At the DFT (PBE) level, ZrSiO$_4$ (space group P$\bar{6}$m2) shows an effective mass of electrons of 0.67 m0.
According to PBEsol+D3(BJ), Ga5Al3Se8 (space group P3m1) (+2% biaxial strain in the (0001) plane, other dimensions held) has an effective mass of electrons of 0.13 m0.
According to PBE+D3(BJ), LiBe$_2$BO$_3$F$_2$ (space group R32) has an effective mass of electrons of 0.64 m0.
According to DFT (PBEsol), ReO3-type WO$_3$ (-0.5% biaxial strain in the (001) plane) (remark: doubtful) has an effective mass of electrons of 0.23 m0. In experiments on unstrained WO3 (P21/c), the electron mass is 0.9 m_e (298 K, approximate value).
At the DFT (PBEsol) level, Cs$_6$OCl$_4$ (space group R$\bar{3}$c) shows an effective mass of electrons of 0.39 m0.
At the DFT (PBE) level, TiSi$_2$O$_6$ (space group C222) (remark: doubtful) shows an effective mass of electrons of 3.27 m0.
According to PBE+D3(BJ), MgZnO$_2$ (space group Cm) (+1.5% biaxial strain in the (001) plane) has an effective mass of electrons of 0.26 m0.
At the DFT (r2SCAN) level, YScGa$_2$N$_4$ (space group Cm) shows an effective mass of electrons of 0.22 m0.
At the TPSS level, GaAl2PAs2 (space group I-4m2) (at 2 GPa) shows an effective mass of electrons of 0.33 m0.
At the DFT (PBE) level, HfPtS$_2$Se$_2$ (space group Pm) (+2.25% shear strain between [010] and [100]) shows an effective mass of electrons of 0.50 m0.
At the DFT (r2SCAN) level, SnSi$_5$C$_6$ (space group Cm) (+2.4% biaxial strain in the (001) plane, other dimensions held) (remark: doubtful) shows an effective mass of electrons of 0.30 m0.
At the DFT (PBE) level, BaAl2HfO6 (space group R32) shows an effective mass of electrons of 0.63 m0.
According to vdW-DF2, ZrSeS (space group P3m1) has an effective mass of electrons of 0.78 m0.
At the PBEsol+SOC level, Li$_3$SbTe$_3$S (space group R3m) (remark: doubtful: the gap is so narrow that the bands may be inverted) shows an effective mass of electrons of 0.36 m0.
According to vdW-DF-C09, Rb2Se3 (space group Cmc21) has an effective mass of electrons of 0.53 m0.
At the DFT (PBE) level, NaLiB2O4 (space group I-4) (at 3 GPa) shows an effective mass of electrons of 0.65 m0.
At the GFN1-xTB (tight binding) level, WMo$_3$S$_3$Se$_5$ (space group P3m1) (-1.5% biaxial strain in the (0001) plane) (remark: doubtful: it relaxed to a cell whose proportions differ from the given one's by over 8%) shows an effective mass of electrons of 1.03 m0.
According to DFT (PBE), InGa$_4$AlN$_6$ (space group P3m1) has an effective mass of electrons of 0.15 m0.
At the DFT (PBE) level, AlIn3O6 (space group R3) shows an effective mass of electrons of 0.21 m0.
At the DFT (PBEsol) level, cubic LaAlO3 (space group Pm-3m) (+2.4% biaxial strain in the (111) plane) shows an effective mass of electrons of 0.54 m0.
At the PBE+D3(BJ) level, PbZnSSe (space group P3m1) (remark: doubtful: the gap is so narrow that the bands may be inverted) shows an effective mass of electrons of 0.11 m0.
At the DFT (PBEsol) level, Li2TaNbO6 (space group Fm-3m) (at 5 GPa) (remark: doubtful) shows an effective mass of electrons of 0.39 m0.
According to DFT (r2SCAN), Ba2SrTi3O9 (space group Cmmm) (+1% biaxial strain in the (001) plane) has an effective mass of electrons of 0.64 m0.
At the DFT (PBE) level, LaTaO$_4$ (space group P$\bar{4}$m2) (remark: doubtful) shows an effective mass of electrons of 0.87 m0.
According to r²SCAN+D4, MgLa$_2$O$_4$ (space group I4/mmm) (+2.25% shear strain between [110] and [001]) has an effective mass of electrons of 0.56 m0.
According to LAK, CdZn$_4$O$_5$ (space group I$\bar{4}$m2) has an effective mass of electrons of 0.17 m0.
According to DFT (PBE), LiBiO$_3$ (space group R$\bar{3}$c) has an effective mass of electrons of 0.47 m0.
At the TPSS level, CdSnSTe (space group R3m) shows an effective mass of electrons of 0.18 m0.
At the DFT (PBEsol) level, InMnF$_3$ (space group R3m) shows an effective mass of electrons of 0.42 m0.
At the DFT (PBE) level, ScGa$_3$B$_4$O$_{12}$ (space group R32) (remark: doubtful) shows an effective mass of electrons of 7.42 m0.
At the DFT (PBE) level, Mg$_2$Zn$_2$Si$_4$P$_3$N$_5$ (space group P1) (-1% uniaxial strain along [100]) shows an effective mass of electrons of 0.62 m0.
According to DFT (PBE), Mg$_2$YVO$_6$ (space group Cc) (remark: doubtful) has an effective mass of electrons of 5.81 m0.